Simulation summary

Compound, Space group, Functional, Valence-band spin-splitting energy [meV], α (VB spin splitting) [eV Å], CB spin splitting [meV], k-linear conduction-band spin-splitting coefficient [eV Å]
monoclinic CaZn2Cl6, "C2/m, No. 12", r²SCAN + spin-orbit coupling, 0.00, 0.00, 0.00, 0.00
triclinic C20H34N4O8Pd, "P-1, No. 2", r²SCAN + spin-orbit coupling, 0.00, 0.00, 0.00, 0.00
orthorhombic CaYAgTe2S, "Cmcm, No. 63", r²SCAN + spin-orbit coupling, 0.00, 0.00, 0.00, 0.00
C16H19BrO3, P-1, r²SCAN + spin-orbit coupling, 0.00, 0.00, 0.00, 0.00